DFT results

Within DFT (r2SCAN), CaSc2Au3 (P4/mmm) (remark: doubtful; without LO-TO splitting) is found to have a highest Γ-point phonon frequency of 232 cm^-1.
L12 PtPd3 was studied in DFT (PBEsol) (remark: without LO-TO splitting), where its highest Γ-point phonon frequency equals 224 cm^-1.
monoclinic LuSbI6 (C2, monoclinic) ((001) plane strained biaxially by +1%) was studied in RS-DDH, where its calculated band gap E_g equals 3.47 eV.
Mg2Zn3S5 (R3m) (+2.25% shear strain between [1-100] and [11-20]) was studied in hybrid DFT (HSE06), where its average nearest-neighbour interatomic distance equals 2.371 Å, its minimum distance from Mg to its nearest neighbors equals 2.410 Å and its longest Mg–neighbour distance in the first coordination sphere equals 2.455 Å.